silicon, Au–N defect pair (AuSi–NSi), charge 0, spin 1, about C3v symmetry, nucleus: Si with 4 Si at 2.36 Å, 5.9 Å from the atom with the most spin, mean of 3 alike
functional: HSE
remark: the ground state is unsure
local spin population from Voronoi analysis: 0.019 electrons
s-projected spin magnetization within the atom's PAW sphere: 0.001 electrons
p contribution to the site's PAW-sphere spin magnetisation: 0.008 electrons